DFT results

Y2CaSe4 in P2/m, no. 10, substitutional iodine on the selenium site (5-fold site), 1 in 16 by rMS-RPBEl (remark: doubtful: it includes the strain energy of another functional's geometry) → substitution energy E_sub 1.7 eV
chalcopyrite GaCuSe2, substitutional sodium on the gallium site, 1 in 10 by r²SCAN+D3(BJ)-ATM (remark: doubtful: the moment doesn't fit the electron count, so bands are partly filled on this k-mesh) → total spin magnetic moment of the cell 1.185 μ_B, highest spin moment of any atom 0.066 μ_B
NbRuAu in Cmcm by PBEsol → ΔH_f -0.2 eV/atom
Sc4GeS2 in P21/m, no. 11, neutral scandium antisite on the germanium site, 28-atom cell, from the pure elements by r2SCAN → formation energy 3.7 eV